Computed values

r2SCAN+rVV10 gives the band of the symmetric stretch of H bonded to two B (the lower in wavenumber of 2 such; one mode per cell) at the reacting site after the step Si-H* + B2H6 → Si-B2H5* + H2 on hydrogen-terminated silicon (100)-(2×1) with one hydrogen atom at each end of every dimer (1.2 nm² per periodic cell) (remark: the product may have lower forms) a harmonic wavenumber of 1996 cm-1 and a harmonic wavenumber with D in place of H of 1485 cm-1.

DFT-PBEsol gives the band of the rock of CH3 bonded to O (2 modes per cell) at the reacting site after the step O-H* + SiMe3(OMe) → O-SiMe2(OMe)* + CH4 on α-cristobalite SiO2(101) with 4.9 single silanols per nm² (1.6 nm² cell) (remark: such values missed their lab check in r2SCAN+rVV10; the product may have lower forms) a harmonic wavenumber (intensity-weighted mean) of 1147 cm-1.

r2SCAN+rVV10 predicts that the band of the bend of OH bonded to Ga and In (the lower in wavenumber of 2 such; one mode per cell) at the reacting site after the step O-GaMe2* + H2O → O-GaMe(OH)* + CH4 (earlier: GaMe3 binds at O-H and loses Me as CH4) on OH-terminated amorphous InGaZnO4 (6.9 OH nm⁻²) (1.2 nm² per periodic cell) (remark: such values missed their lab check in r2SCAN+rVV10; one small patch, and a learned potential made the glass; the product may have lower forms) has a harmonic wavenumber of 776 cm-1 and a harmonic wavenumber with D in place of H of 569 cm-1.

DFT-r2SCAN predicts that a defect pair of silicon on the lanthanum site and aluminum on the lanthanum site in hexagonal lanthanum sesquioxide (space group P-3m1, no. 164) (charge -1, C1 symmetry, local vibrational mode: the 6th highest of 7, mainly a stretch of O-Al) (remark: its lab check passed, but had no case like this; the structure may be metastable in r2SCAN) has a harmonic wavenumber of 609 cm-1 and a harmonic wavenumber (¹⁸O in place of ¹⁶O at an O 1.82 Å from the defect's Al) of 597 cm-1.

DFT-PBEsol gives the band of the N-H stretch of NH bonded to two Si (one mode per cell) at the reacting site after the step N-H* + HfCl4 → N-HfCl3* + HCl on β-Si3N4(0001) with 6.0 NH2 and 6.0 NH per nm² (1.5 nm² cell) (remark: such values missed their lab check in r2SCAN+rVV10; the product may have lower forms) a harmonic wavenumber of 3411 cm-1.

rev-vdW-DF2 predicts that the band of the symmetric Ru-C stretch of CH2 bonded to C and three Ru (mixed with the skeletal bend at Ru bonded to C and 9 Ru; 2 modes per cell) at the reacting site after the step ZnEt* → Zn* + Et* (earlier: ZnEt2 dissociates at its bond to Et) on clean Ru(0001) (1.0 nm² per periodic cell) (remark: such values missed their lab check in r2SCAN+rVV10; the product may have lower forms) has a harmonic wavenumber (intensity-weighted mean) of 351 cm-1.

r2SCAN+rVV10 predicts that the band of the Ge-O stretch of OH bonded to Ge (3 modes per cell) at the reacting site before the step O-H* + MoO2Cl2 → O-MoO2Cl* + HCl on Ge(100)-(2×1) with 0.5 ML OH and 0.5 ML H (one of each on every dimer, OH all on one side of the row) (1.3 nm² per periodic cell) has a harmonic wavenumber (intensity-weighted mean) of 664 cm-1 and a harmonic wavenumber with D in place of H of 647 cm-1.

DFT-r2SCAN gives a defect pair of tantalum on the tungsten site and nitrogen on the sulfur site in 2H-tungsten(IV) sulfide (space group P6_3/mmc, no. 194) (2H polytype, at the measured lattice, charge 0, Cs symmetry, local vibrational mode: the 2nd highest of 4, mainly a stretch of Ta-N) a harmonic wavenumber of 611 cm-1 and a harmonic wavenumber (¹⁵N in place of ¹⁴N at the defect's N) of 592 cm-1.

r2SCAN+rVV10 predicts that the band of the wag of CH2 bonded to C and Ir (one mode per cell) at the reacting site after the step Ru(EtCp)2 → C14H17Ru* + H* (Ru(EtCp)2 dissociates at a C-H bond of an ethyl's CH3) on Ir(111) surface with a (2×2) overlayer of O in fcc hollows at 0.25 ML coverage (1.0 nm² per periodic cell) (remark: such values missed their lab check in r2SCAN+rVV10; the product may have lower forms) has a harmonic wavenumber of 1131 cm-1.

r2SCAN+rVV10 gives the band of the rock of NH2 bonded to Ga (mixed with the wag of NH2 bonded to Ga and Hf; twist of NH2 bonded to Ga and Hf; the higher in wavenumber of 2 such; one mode per cell) at the reacting site after the step N-H* + HfCl4 → N-HfCl3* + HCl on GaN(10-10) fully covered with Ga–NH2 and N–H groups (one adsorbate per top-layer Ga or N) (1.0 nm² per periodic cell) (remark: the product may have lower forms) a harmonic wavenumber of 930 cm-1.

HSE06 at r2SCAN's lattice gives Al on Zn's site next to Li on Zn's site in zinc-blende ZnSe (space group F-43m) (charge 0, Cs symmetry, local vibrational mode: the 3rd highest of 6, shared by the defect's Al and Li) a harmonic wavenumber (64-site cell, one k-point) of 380 cm-1.

RPBE at r2SCAN's lattice predicts that a defect pair of calcium on the gallium site and beryllium on the gallium site in monoclinic gallium sesquioxide (charge 0, at a 6-fold site of Ga and a 4-fold site of Ga, C1 symmetry, local vibrational mode: the 2nd highest of 2, shared by the defect's O and Be) (remark: its lab check passed, but had no case like this) has a harmonic wavenumber of 873 cm-1.